First-principles data

## KTeSe (I-42d), temperature: 200
Boltzmann equation in r2SCAN+rVV10 results
mean lattice thermal conductivity at 200 K by the Boltzmann equation in r2SCAN: 0.44 W/(m K)
lattice thermal conductivity in its worst direction at 200 K by the Boltzmann equation in r2SCAN: 0.35 W/(m K)
ratio of the best direction's lattice thermal conductivity to the worst's at 200 K by the Boltzmann equation in r2SCAN: 1.36
mean width of the phonons, as a share of their frequency, at 200 K by the Boltzmann equation in r2SCAN: 3.4 %
share of the lattice thermal conductivity that is tunnelling between modes at 200 K by the Boltzmann equation in r2SCAN: 31 %